{"formula": "vacant O site near the boundary between non-crystalline HfO2 and non-crystalline InGa3Zn2O8", "case": "1.7 Å from interface 2 in a-InGa3Zn2O8, coordinated by 2 Ga, 1 In and 1 Zn", "xc": "HISS", "remark": "one site in one model; a nearby site is lower; a lower state of another sort isn't counted; includes a wider rearrangement of the stack; not converged with the cell's size; a lower structure may be missing; the same calculation in HSE06 missed its lab check", "U_eff (q = +1) [eV]": -1.25}
{"formula": "isolated neutral Ca–Zr atom pair", "case": "lowest-energy electronic solution found, vs. two non-interacting atoms", "xc": "scalar-relativistic MP2", "remark": "not checked against measurements", "interaction energy ΔE_int at 1.5 Å [eV]": 17.55, "interaction energy ΔE_int at 1.6 Å [eV]": 11.92, "interaction energy ΔE_int at 1.8 Å [eV]": 5.212, "interaction energy ΔE_int at 2 Å [eV]": 2.267, "interaction energy ΔE_int at 2.6 Å [eV]": 0.515}
{"formula": "amorphous SiO2 with 4.1 OH per nm²", "case": "HfCl4 adsorbed on a full inhibitor layer of benzotriazole (bound by benzotriazole + OH* → C6H4N3* + H2O; 2.1 per nm²), less one molecule per cell,, 1.45 nm² cell", "xc": "r²SCAN+rVV10", "remark": "not checked against measurements; one patch of a glass that a learned potential made; the reference layer relaxed to a lower form; the slab has a lower form", "adsorption energy of the intact molecule, negative when bound [eV]": -1.45}
{"formula": "OH-terminated m-HfO2(-111) (terminal OH: 2.3 nm⁻², bridging OH: 2.3 nm⁻²)", "case": "N atom (bonded to 3 C, and to Hf of the surface) of intact adsorbed NEt3, at a coverage of 0.76/nm²", "xc": "r²SCAN ΔSCF on r²SCAN+rVV10 geometries", "remark": "not checked against measurements", "core-level N 1s binding-energy shift (relative to N bonded to 3 C in gaseous NEt3) [eV]": 0.39, "initial-state part of the N 1s shift (relative to N bonded to 3 C in gaseous NEt3) [eV]": 1.82, "final-state (screening) part of the N 1s shift (relative to N bonded to 3 C in gaseous NEt3) [eV]": -1.43}
{"formula": "diamond cubic silicon", "case": "substitutional Rh (RhSi), charge 0, spin 1/2, about C3v symmetry, nucleus: Si with 1 Rh at 2.30 Å and 3 Si at 2.35 to 2.39 Å, 3.9 Å from the atom with the most spin, mean of 3 alike", "xc": "HSE06", "remark": "sensitive to the k-mesh; the isotropic part lacks core polarization", "isotropic hyperfine interaction with the ²⁹Si nucleus [MHz]": -4.10, "silicon-29 dipolar hyperfine coupling constant (A∥ − A_iso)/2 [MHz]": -2.62}
{"formula": "elementary step SiF2N(CH3)2* + * → N(CH3)2* + SiF2* on Si-terminated TiSi2(111) in the C54 phase", "xc": "rev-vdW-DF2", "remark": "not checked against measurements", "ΔrE for separately adsorbed species [eV]": 0.55}
{"formula": "amorphous InGaZnO4 with a surface OH density of 6.9 nm⁻²", "case": "O atom (bonded to H and C, and to Ga of the surface; donating an H bond to O) of intact adsorbed MeOH, at a coverage of 0.86/nm²", "xc": "r²SCAN ΔSCF on r²SCAN+rVV10 geometries", "remark": "its lab check passed, but had no case like this; one small patch, and a learned potential made the glass; the surface is metastable, as it has a lower form; at best metastable, as a reacted form is lower", "O 1s core-electron binding energy (CEBE) from the adsorbate-free substrate's vacuum level on a scale anchored to one measured line [eV]": 538.23, "O 1s core-level shift with respect to the substrate line [eV]": 3.68, "initial-state component of the O 1s binding energy shift with respect to the substrate line [eV]": 1.90, "ΔBE_final(O 1s) vs. substrate peak [eV]": 1.78}
{"formula": "Mo(cyclo[CCHCHCHCH])Cp adsorbed on Mo(110)", "xc": "rev-vdW-DF2", "shortest bond between an Mo atom of the adsorbate and an Mo atom of the surface [Å]": 2.58, "minimum adsorbate–surface C–Mo distance [Å]": 2.13, "longest Mo–C bond in the adsorbed species [Å]": 2.37, "maximum C–C bond distance in the adsorbate [Å]": 1.48}
{"formula": "β-Si3N4(0001) with 6.0 NH2 and 6.0 NH per nm²", "case": "band of the bend of NH bonded to two Si (one mode per cell) at the reacting site after the step N-MoF5* + NH3 → N-MoF4(NH2)* + HF (earlier: MoF6 binds at N-H and loses F as HF; one surface proton had also moved), 1.5 nm² cell", "xc": "PBEsol", "remark": "not checked against measurements; the product may have lower forms", "infrared intensity per cell for polarization perpendicular to the surface [km/mol]": 2.9}
{"formula": "anatase-type TiO2 with Ti-site co-doping by 2 Zn and 4 Ta per 12 formula units", "case": "most stable configuration found, fully relaxed cell", "xc": "r²SCAN+rVV10", "remark": "this method missed its lab check; these methods wrongly put other TiO2 phases below rutile", "E_rel (rutile reference) [meV per formula unit]": 34.8}
{"formula": "CN on the Hf/N-terminated (100) surface of HfN", "xc": "r²SCAN+rVV10//rev-vdW-DF2", "remark": "the same calculation in rev-vdW-DF2 missed its lab check; the program warned about an electronic state", "formation energy w.r.t. CH4(g) + NH3(g) + H2(g) [eV]": 1.41}
{"formula": "gas-phase reaction Ru(dmbd)(CO)2 + cyclo[NHSiH2NHSiH2] → RuH(cyclo[NSiH2NHSiH2])(dmbd)(CO)2", "case": "second reactant: a molecular model of a silazane ring of two Si; surface modeled: silicon nitride; dmbd: 2,3-dimethylbutadiene", "xc": "transition-state theory with Eckart tunneling on ωB97M-V//ωB97X-D3(BJ)", "remark": "not checked against measurements; the pair has a much lower bound form, so the molecule may stay on the site instead; a structure keeps a stray imaginary mode; part of the path wasn't followed, so the barrier may be higher", "log₁₀ reaction probability per collision (100 °C, high-pressure limit)": -13.8, "log₁₀ reaction probability per collision (200 °C, high-pressure limit)": -12.2, "log₁₀ reaction probability per collision (300 °C, high-pressure limit)": -11.2, "log₁₀ reaction probability per collision (400 °C, high-pressure limit)": -10.4}
{"formula": "AlH3Cl(ads) on Al3Ta(110) with Al termination", "xc": "r²SCAN+rVV10//rev-vdW-DF2", "remark": "the same calculation in rev-vdW-DF2 missed its lab check", "formation energy E_f with respect to solid aluminum and gaseous HCl and H2 [eV]": -2.52}
{"formula": "the gas-phase reaction Mg(EtCp)2 → Mg(EtCp) + EtCp", "xc": "CCSD(T)//PBE0-D3(BJ)", "remark": "not checked against measurements", "bond dissociation enthalpy at 298 K [kJ/mol]": 336.7}
{"formula": "amorphous phase of In-Ga-Zn-O with 3:1:2 cation stoichiometry", "case": "O atom (bonded to 2 In and 2 Zn at 1.96 to 2.22 Å), pristine, quenched model 4", "xc": "LAK on r²SCAN geometries", "remark": "such values missed their lab check; a learned potential made the glass", "C_Q(¹⁷O) [MHz]": -1.25}
{"formula": "yttrium–scandium co-doped tetragonal ZrO2 (P42/nmc), on 6.25% and 6.25% of cation sites respectively, with 3.12% of O sites vacant as compensation", "case": "0 GPa, Zr28Y2Sc2O62 quasirandom supercell, single configuration", "xc": "PBEsol", "remark": "the same calculation in r2SCAN+rVV10 missed its lab check", "direction-averaged clamped-strain static permittivity": 36.6, "smallest principal component of the clamped static dielectric tensor": 27.9, "intermediate principal static κ at fixed strain": 34.7, "maximum principal static dielectric constant, strain-clamped": 47.2}
{"formula": "CoH(PF3)(a) → Co(PF3)(a) + H(a) on CoAl(110)-Al/Co", "xc": "harmonic transition-state theory on r²SCAN+rVV10//rev-vdW-DF2", "remark": "the same calculation in rev-vdW-DF2 missed its lab check on barriers; a ligand is bound by another atom than usual; the energy of spin polarization is rev-vdW-DF2's; the program warned about an electronic state; may be too high, as its change with spin is borrowed; the slab's lower magnetic state isn't used", "log10 of the forward rate coefficient in s⁻¹ at 200 °C": 11.0, "log10 of the forward rate coefficient in s⁻¹ at 300 °C": 11.5, "log10 of the forward rate coefficient in s⁻¹ at 400 °C": 11.8}
{"formula": "gaseous Zn(OH)2", "case": "name: dihydroxozinc", "xc": "r²SCAN-D4//ωB97X-D3(BJ)", "remark": "not checked against measurements", "vertical ionization energy [eV]": 10.49, "first adiabatic ionization energy [eV]": 10.30, "adiabatic EA [eV]": 0.30, "E(neutral) − E(anion) at the anion's equilibrium geometry [eV]": 1.50}
{"formula": "gaseous Mo(O2CH)2", "case": "name: bis(formato)molybdenum", "xc": "ωB97M-V without VV10//ωB97X-D3(BJ)", "permanent dipole moment (PDM) [D]": 0.00}
{"formula": "amorphous indium gallium zinc oxide (In:Ga:Zn = 5:1:6 in atomic ratio) with interstitial hydrogen", "case": "site average, EF at the conduction-band edge, referenced to ½H2", "xc": "HSE06", "remark": "a learned potential made the glass; not checked against measurements; some of its traps are shallow in r2SCAN, and may ionise in a larger cell", "E^f (q = -1) [eV]": 0.68}
{"formula": "the first transition state in the aqueous cleavage of the Si-O bond of Si(OH)-O at a bridgehead of the cage Si(OSiH2O)3SiH (a cluster model of SiO2) by F⁻", "case": "3 further explicit waters, etchant at 1 mol/L, associative path; at this point: Si-F forms", "xc": "B3LYP-D4/C-PCM", "Si–O distance to the leaving group [Å]": 1.674, "magnitude of the unstable-mode frequency [cm-1]": 157, "interatomic distance r(Si-F) for the developing bond [Å]": 2.312, "bond angle between the attacking and departing groups [degrees]": 176}
{"formula": "ionization equilibrium [TaO(OH)4(H2O)]⁻ ⇌ H⁺ + [TaO(OH)5]²⁻ in water", "xc": "ωB97M-V/SMD//B3LYP-D4 with 12 explicit outer waters plus a DLPNO-CCSD(T) correction found without them", "remark": "the same calculation in ωB97M-V/SMD missed its lab check; the method's mean absolute error on like measurements is 1.9 log units", "acid dissociation exponent at 25 °C": 9.9}
{"formula": "aqueous conversion of [Sr(H2PO4)(H2O)7]⁺ (square antiprismatic, singlet, ligand bound by 1 phosphoryl O, protonated at phosphoryl O ×2) to [Sr(H2PO4)(H2O)8]⁺ (tricapped trigonal prismatic, singlet, ligand bound by 1 phosphoryl OH, protonated at coordinated phosphoryl O and phosphoryl O)", "case": "balanced by liquid water; ligand, in any protonation state: phosphate", "xc": "ωB97M-V/SMD//B3LYP-D4 with no outer waters", "remark": "not checked against measurements", "standard Gibbs energy change at 25 °C [kJ/mol]": 22.2}
{"formula": "polar orthorhombic (Pca21) ZrO2 with Gd on 6.25% of the cation sites, Sc on 6.25% of the cation sites and compensating vacancies on 3.12% of the O sites", "case": "stress-free, one quasi-random Zr28Gd2Sc2O62 cell, single domain, axis 1 the long one and 3 along the polarization as counted from fluorite", "xc": "r2SCAN", "remark": "not checked against measurements; a more distorted form of the stress-free polar phase is lower", "piezoelectric coefficient d33 [pm/V]": -1.2, "piezoelectric coefficient d31 [pm/V]": -0.8, "piezoelectric coefficient d32 [pm/V]": -3.7, "piezoelectric coefficient d15 [pm/V]": -1.1, "piezoelectric coefficient d24 [pm/V]": 10.3, "thin-film piezoelectric coefficient d33,f along c, substrate-clamped [pm/V]": -2.72}
{"formula": "ZrO2 on Si(001) with an interfacial SiO2 layer", "case": "Zr atom (bonded to 5 O at 1.96 to 2.19 Å; 0.7 Å into the amorphous SiO2 from the SiO2/ZrO2 interface nearest the channel's upper face) in a stack", "xc": "HSE06 ΔSCF", "remark": "atoms' shifts narrowly missed their lab check; one small model of the interface; a final state kept from drawing electrons into an empty level; includes this model's interface dipole", "Zr 3d chemical shift from the average binding energy in the bulk-like region of the amorphous ZrO2 [eV]": 0.68}
{"formula": "monoclinic zirconia", "sg": "P2_1/c, #14", "case": "Ni replacing Zr (NiZr), Δμi = 0 for all elements, relative to the elemental phases", "xc": "HSE06", "remark": "a hybrid suits this metal reservoir poorly; not checked against measurements", "ΔHf (EF = E_VBM + Eg/2) [eV]": 8.02, "defect charge state q (EF at midgap) [e]": -2, "E_f(q = +2, EF = E_VBM) [eV]": 8.73, "E_f(q = +1, EF = E_VBM) [eV]": 9.49, "E_f(q = -1, EF = E_VBM) [eV]": 11.90, "E_f(q = -2, EF = E_VBM) [eV]": 13.29}
{"formula": "amorphous WO3 with an OH density of 4.1 nm⁻², as a model of native W oxide", "case": "reaction O-H* + Ru(tmm)(CO)3 → O-Ru(CO)3(tmm·H)* (Ru(tmm)(CO)3 = tricarbonyl(trimethylenemethane)ruthenium) at a full inhibitor layer of trimethoxy(propyl)silane (bound by Si(nPr)(OMe)3 + H* → SiC5H13O2* + CH4O; 2.0 per nm²), less one molecule per cell,, 1.46 nm² periodic slab, gas held at 10 Pa", "xc": "transition-state theory on HSE06-D3(BJ)//r²SCAN+rVV10", "remark": "not checked against measurements; an unconfirmed saddle; one patch of a glass that a learned potential made; the product can fall back, so it assumes a further step that takes 1 s; with estimated vibrations", "log10 of the site-normalized net reaction rate in s⁻¹ at 150 °C, with competing channels neglected": -5.8, "log10 of the site-normalized net reaction rate in s⁻¹ at 250 °C, with competing channels neglected": -7.4, "log10 of the site-normalized net reaction rate in s⁻¹ at 350 °C, with competing channels neglected": -8.4}
{"formula": "the gas-phase dissociative ionization e⁻ + Si(O)HMe → Si(O)Me + H⁺ + 2 e⁻", "xc": "B2GP-PLYP-D3(BJ)//ωB97X-D3(BJ)", "remark": "not checked against measurements", "Eth (thermochemical, 0 K) [eV]": 17.08}
{"formula": "isolated neutral F–Na atom pair", "case": "lowest-energy electronic solution found, vs. two non-interacting atoms", "xc": "scalar-relativistic Hartree-Fock", "remark": "not checked against measurements", "interaction energy ΔE_int at 1.4 Å [eV]": 1.354, "interaction energy ΔE_int at 1.5 Å [eV]": -0.670}
{"formula": "third transition state in the aqueous cleavage of the Si-N bond of Si(OSi(OH)3)(OH)2-NHSiH3 (a cluster model of nitride with silica on it) by acid hydrolysis with H3O⁺", "case": "3 further explicit waters, etchant at 1 mol/L, associative path; at this point: Si-N breaks", "xc": "B3LYP-D4/C-PCM", "Si–N distance to the leaving group [Å]": 2.436, "magnitude of the unstable-mode frequency [cm-1]": 189}
{"formula": "Cu (111), bare", "case": "HfCl4 adsorbed on a full inhibitor layer of benzenethiol (bound by PhSH → C6H5S* + ½ H2; 5.4 per nm²), less one molecule per cell,, 1.48 nm² periodic slab, gas held at 10 Pa", "xc": "transition-state theory on r²SCAN+rVV10", "remark": "not checked against measurements; with estimated vibrations", "log10(equilibrium coverage) of the molecularly adsorbed species at 250 °C, as a fraction of sites and with reactions neglected": -10.2}
{"formula": "amorphous HfO2 on an amorphous InGaZn4O7 substrate", "case": "O atom (bonded to 1 Ga at 1.81 Å and 3 Zn at 2.02 to 2.07 Å; 6.9 Å into the amorphous InGaZn4O7 from the interface) in a stack", "xc": "PBEsol ΔSCF on HSE06 geometries", "remark": "atoms' shifts narrowly missed their lab check; one small model of the interface", "O 1s chemical shift from the average binding energy in the bulk-like region of the amorphous InGaZn4O7 [eV]": 0.51, "initial-state shift ΔEB of the O 1s level relative to its mean in the interior of the amorphous InGaZn4O7 [eV]": 0.30, "total minus initial-state O 1s core-level shift (both relative to the mean line inside the amorphous InGaZn4O7) [eV]": 0.21}